Calculated properties

Compound; Space group; Case; Functional; Remark; Result
tetragonal Al5Ru2Ta; No. 139; pressure: 6 GPa; DFT-PBEsol; -; bulk elastic modulus 175 GPa
Y2Co2CIn2; C2/m; at 2.5 GPa; DFT-PBEsol; -; mean density of states in a window of roughly ±0.2 eV centred on EF 0.648 states/eV per atom
tetragonal O8SiTi2Zr; No. 89; -; DFT-r2SCAN; -; "density 4.955 g/cm^3; mean nearest-neighbor separation 1.917 Å; cell length a 4.901 Å; c 4.786 Å; mean Si-site bond distance (CN = 8) 2.027 Å"
tetragonal Bi2Ca2SeSr2; No. 139; pressure: 2 GPa; DFT-r2SCAN; -; volume per atom 34.2 A^3/atom
SiTeZr; -; 2D sheet, +1% uniaxial strain along the shortest lattice vector; DFT-r2SCAN; -; lowest optical-branch frequency at the BZ center (negative for an imaginary mode) 64.38 cm⁻¹
triclinic HKO3S; No. 2; same cell size and shape as KHSeO3; DFT-PBEsol; doubtful; harmonic average of the effective mass of holes over crystal directions 3.995 mₑ
tetragonal Cr2Si2Y; No. 139; biaxial ε∥ = +2%, (001) plane; DFT-HSE06; -; calculated bandgap 0.00 eV
cubic GeIrMnZr; No. 216; -; MACE-MPA-0+D3(BJ) (machine-learned potential); -; "C11 165.6 GPa; C12 181.7 GPa; C44 68.45 GPa"
tetragonal Al3AuIn2Se8; No. 81; -; DFT-HSE06; -; formation energy per atom -0.77 eV/atom
tetragonal Cd4Ge3Sr; No. 123; -; DFT-PBEsol; -; bulk elastic modulus 55 GPa
cubic Co4CuTa; No. 216; -; SevenNet-l3i5 (machine-learned potential); -; formation energy per atom -0.11 eV/atom
tetragonal CuRuTi2; No. 123; -; DFT-PBEsol; -; volume per atom 14.0 A^3/atom
tetragonal GdMg2Pd; No. 139; -; LDA (VWN); -; "mean density of states in a window of roughly ±0.4 eV centred on EF 1.089 states/eV per atom; max. atomic spin moment ms 7.076 μB"
TaAl; Pm-3m; -; optB88-vdW; -; mean density of states in a window of roughly ±0.2 eV centred on EF 0.949 states/eV per atom
monoclinic Ag2As2AuK3; No. 12; biaxial ε∥ = -2.4%, (001) plane; DFT-PBEsol; -; "harmonic average of the effective mass of holes over crystal directions 0.310 mₑ; strain energy 5.133 meV atom⁻¹; mean biaxial stress (tension positive) -1.332 GPa"
tetragonal In4La2RhSi2; No. 139; -; DFT-HSE06; -; volume per atom 23.7 A^3/atom
monoclinic AuHg2InS4; No. 8; -; r2SCAN+D4; doubtful: it includes the strain energy of another functional's geometry; formation energy per atom -0.33 eV/atom
MnCo4Pt; P2/m; +4.5% uniaxial strain along [100], other dimensions held; MACE-MPA-0 (machine-learned potential); -; "strain energy 25.43 meV atom⁻¹; uniaxial stress σ (positive in tension) 13.58 GPa"
Pt4Al; I4/m; -; MS-PBEl; -; volume per atom 14.7 A^3/atom
monoclinic AgTe2Y; No. 12; -; DFT-PBEsol; doubtful; static dielectric constant ε0 18.5
monoclinic Ag4C4N4STe3; No. 6; biaxial ε∥ = +3%, (001) plane; DFT-PBEsol; -; volume per atom 25.6 A^3/atom
orthorhombic Al2Fe3; No. 43; ε_biax = -2.4% in the (010) plane, all other strains zero; PBEsol+DMFT; -; calculated bandgap 0.00 eV
Mn5CuGe2; Amm2; -1% uniaxial strain along [010]; DFT-r2SCAN; -; net spin moment 2.23 μB per atom
ScIn2AlGaN5; Cm; -; SOGGA; -; volume per atom 13.2 A^3/atom
cubic LiMgPbPt; No. 216; -; DFT-r2SCAN; -; bulk elastic modulus 81 GPa
rhombohedral F6HgW; No. 148; -; DFT-PBEsol; -; "density 4.336 g/cm^3; mean nearest-neighbor separation 2.067 Å; cell length a 5.791 Å; c 19.72 Å; mean W-site bond distance (CN = 6) 1.845 Å"
orthorhombic B6CNa; No. 38; biaxial ε∥ = +2%, (001) plane; DFT-r2SCAN; -; volume per atom 8.3 A^3/atom
Ni4AgSe8; F-43m; -; PET-OMat-S (machine-learned potential); -; volume per atom 20.7 A^3/atom
orthorhombic As2In5Sb3; No. 71; -; DFT-PBEsol; -; formation energy per atom -0.01 eV/atom
triclinic La4Ni3O10Zn; No. 2; -; PET-OMat-S (machine-learned potential); -; lowest optical-branch frequency at the BZ center (negative for an imaginary mode) 64.45 cm⁻¹
hexagonal Co12Mo2TaW; No. 187; biaxial ε∥ = -1%, (0001) plane; DFT-r2SCAN; -; strain along the (0001) plane normal 0.747 %
cubic AlPd7; No. 225; -; GFN1-xTB (tight binding); -; "Voigt–Reuss–Hill shear modulus 23.10 GPa; Young's modulus E in the Hill approximation 65.70 GPa; C11 158.0 GPa; C12 132.3 GPa; C44 34.22 GPa; ν_VRH 0.422"